Within r²SCAN, a sheet of S2 Se1 Te1 Ti2 (on the lattice of Zr2S2SeTe) (remark: doubtful: the gap is so narrow that the bands may be crossed or inverted) is found to have a theoretical smallest direct gap of 0.076 eV.
WMoS6 (space group Amm2) was studied in vdW-DF-cx (remark: doubtful), where its density of states within about 0.2 eV of the Fermi level equals 0.379 states/eV per atom.
Ca2 O6 P1 Sc1 (space group I4/m, No. 87) was studied in GGA-PBEsol (remark: doubtful), where its electron effective mass equals 0.94 electron masses.
Ca2 O6 Ti1 Zr1 (space group Fm3̄m, No. 225) was studied in GGA-PBEsol, where its formation energy equals -3.22 eV per atom.
InGa3Te4 (space group P3m1) was studied in PET-OMat-S+D3(BJ) (machine-learned potential), where its shear modulus (Hill average) equals 16.28 GPa, its Young's modulus (Hill average) equals 40.81 GPa, its elastic constant C11 equals 65.44 GPa, its elastic constant C12 equals 21.43 GPa, its elastic constant C13 equals 12.16 GPa and its elastic constant C33 equals 37.75 GPa.
Within HSE, O6 Pb1 Sr2 Ti1 (space group Fm3̄m, No. 225) is found to have a theoretical band gap of 3.39 eV.
Ge1 Pd1 (space group P6₃/mmc, No. 194) (started as wurtzite) was studied in GGA-PBEsol (remark: doubtful), where its density of states within about 0.2 eV of the Fermi level equals 0.582 states/eV per atom and its mean Fermi velocity equals 6.528 10⁵ m/s.
Ge1 Mo1 Si5 W2 (space group Cm, No. 8) was studied in GGA-PBEsol, where its volume equals 13.6 Å³ per atom.
Within AM05, C2 Si1 Ta1 (space group R3m, No. 160) is found to have a density of states within about 0.2 eV of the Fermi level of 0.382 states/eV per atom and a mean Fermi velocity of 3.758 10⁵ m/s.
Within HSE, Hg3 S5 Se1 Zn3 (space group P3m1, No. 156) (-2% biaxial strain in the (0001) plane) is found to have a theoretical band gap of 0.42 eV.
Ag3 Cl1 S1 (space group R3, No. 146) was studied in GGA-PBEsol (remark: doubtful), where its mean electronic relative permittivity equals 7.907 and its long-wavelength refractive index (mean over directions) equals 2.812.
Within GGA-PBEsol, As2 Ni2 Sr1 (space group P4/nmm, No. 129) (on the lattice of SrPt2As2) is found to have a density of states within about 0.2 eV of the Fermi level of 0.751 states/eV per atom.